| Formula | Symmetry | Case | Method | Remark | Result | measured |
|---|---|---|---|---|---|---|
| monoclinic ordered InSe0.5S0.5 | P2/m | 1 + 1 superlattice | DFT-r2SCAN | - | density ρ 5.375 g/cm³; average distance from each atom to its closest neighbor 2.571 angstrom; length of lattice vector a 4.795 angstrom; b lattice parameter 4.048 angstrom; unit cell dimension c 10.85 angstrom; interaxial angle β in the conventional cell 91.10 ° | - |
| rhombohedral Al2PBi | R-3m | - | r2SCAN+D4 | - | 589 nm reflectivity 46.94 %; RI at 589 nm 3.274; optical constant k at λ = 589 nm 2.533; RI at 193 nm 0.833; optical constant k at λ = 193 nm 2.595 | - |
| tetragonal ZrGeO4 | I4_1/amd | - | DFT-PBEsol | - | mean high-frequency relative permittivity 4.519; directionally averaged long-wavelength refractive index 2.126; extraordinary minus ordinary refractive index 0.108 | - |
| CsScO2 | R-3m | - | DFT-r2SCAN | - | harmonic average of the effective mass of holes over crystal directions 1.113 m_0; Voigt–Reuss–Hill shear modulus 57.57 GPa; isotropic Young's modulus in the Voigt–Reuss–Hill (VRH) scheme 145.4 GPa; elastic constant C11 224.8 GPa; elastic constant C12 69.86 GPa; elastic constant C13 32.46 GPa | - |
| tetragonal Ba2Mg2BiSbH2 | P4mm | 1 + 1 superlattice | PET-OMat-S (machine-learned potential) | - | ΔHf -0.66 eV/atom | - |
| tetragonal Ta2MoFe | P4/mmm | - | RPA@PBEsol | doubtful: it includes the strain energy of another functional's geometry | ΔHf -0.15 eV/atom | - |
| monoclinic LiSeAsS | Pm | - | DFT-PBEsol | - | conduction-band effective mass 0.08 m_0 | - |
| MgCdScN | P2/m | 1 + 1 superlattice | DFT-PBEsol | - | ΔHf -0.02 eV/atom | - |
| tetragonal ZrNi2SiGe | I4mm | 3 + 3 superlattice | r2SCAN-L | - | D(E) averaged from about 0.4 eV below to about 0.4 eV above EF 0.630 states/eV per atom | - |
| CaO2 | I4/mmm | - | DFT-HSE06 | - | conduction-band effective mass 0.68 m_0 | - |
| ReSSe | F-43m | - | TASK | - | conduction-band effective mass 0.44 m_0 | - |
| monoclinic B4SbAsP2 | Pm | 1 + 1 superlattice | DFT-PBEsol | - | ΔHf -0.06 eV/atom | - |
| rhombohedral Y3Sc3Zn2N2 | R-3m | 2 + 2 superlattice | DFT-PBEsol | - | D(E) averaged from about 0.4 eV below to about 0.4 eV above EF 0.771 states/eV per atom | - |
| delafossite CuAlO2 | R-3m | - | TASK | - | photon energy at which the absorption coefficient reaches 10 μm⁻¹ 3.352 eV; 589 nm reflectivity 14.93 %; RI at 589 nm 2.260; optical constant k at λ = 589 nm 0.000; RI at 193 nm 1.617; optical constant k at λ = 193 nm 0.445 | - |
| Ta2WFe | P4/mmm | - | DFT-HSE06 | - | magnetic moment 0.28 Bohr magnetons per atom | - |
| cubic InCl | Fm-3m | - | TASK | - | harmonic average of the effective mass of holes over crystal directions 0.370 m_0 | - |
| hexagonal HfCuGa | P6_3/mmc | - | DFT (LDA) | - | volume per atom 15.3 A^3/atom | - |
| orthorhombic TaTiCo2Pt2Al2 | Pmm2 | 1 + 1 superlattice | EAM (force field) | - | volume per atom 14.7 A^3/atom | - |
| hexagonal Cr2CN | P-6m2 | 1 + 1 superlattice | DFT-r2SCAN | - | ΔHf -0.22 eV/atom | - |
| monoclinic HfFeIr2Co2AlGa | Pm | 2 + 2 superlattice | DFT-PBEsol | - | D(E) averaged from about 0.4 eV below to about 0.4 eV above EF 0.711 states/eV per atom; spin polarization ratio near the Fermi energy -35.81 %; maximum site-projected spin moment 2.928 Bohr magnetons | - |
| cubic Cr3Sn | Pm-3n | - | r2SCAN+rVV10 | - | computed E_gap 0.00 eV | - |
| NpO2F2 | - | 2D form, two layers, parallel, O over F | r2SCAN+rVV10 | - | magnetic moment 0.20 Bohr magnetons per atom | - |
| Ir2CoNi | I-4m2 | - | DFT-HSE06 | - | D(E) averaged from about 0.4 eV below to about 0.4 eV above EF 0.735 states/eV per atom | - |
| tetragonal Ni2PdPtSi2 | P4mm | 1 + 1 superlattice | mBEEF | - | D(E) averaged from about 0.4 eV below to about 0.4 eV above EF 0.193 states/eV per atom | - |
| MgSnO3 | Cmcm | - | GW (G0W0@r2SCAN) | - | computed E_gap 4.11 eV | MgSnO3 (phase not stated): optical gap = 3.38 eV (film, direct allowed, spray-deposited from 1:1 Mg:Sn solution, annealed at 500 C, Tauc plot) |
| Mg2ZnAs2 | P3m1 | - | r2SCAN+D3(BJ) | - | ΔHf -0.61 eV/atom | - |
| monoclinic HfZrB | P2/c | 2 + 2 superlattice | MACE-MPA-0 (machine-learned potential) | - | bulk modulus B0 131 GPa | - |
| hexagonal ordered Ti0.75Hf0.25 | P6_3/mmc | - | DFT-r2SCAN | - | D(E) averaged from about 0.4 eV below to about 0.4 eV above EF 1.090 states/eV per atom | - |
| orthorhombic ordered LaGe0.25Si0.75 | Pmm2 | - | HSE12s+SOC | - | computed E_gap 0.00 eV | - |
| orthorhombic Mn3Fe3Ge2 | Pmmn | 2 + 2 superlattice | DFT-PBEsol | doubtful | volume per atom 11.3 A^3/atom | - |
| TiNi2SiGe | P4/mmm | 2 + 2 superlattice | r2SCAN-L | doubtful: it includes the strain energy of another functional's geometry | ΔHf -0.44 eV/atom | - |
| monoclinic MoWAg2CuAl3 | Pm | 2 + 2 superlattice | DFT-r2SCAN | - | density ρ 8.771 g/cm³; average distance from each atom to its closest neighbor 2.684 angstrom; length of lattice vector a 7.618 angstrom; b lattice parameter 3.805 angstrom; unit cell dimension c 8.361 angstrom; interaxial angle β in the conventional cell 90.00 ° | - |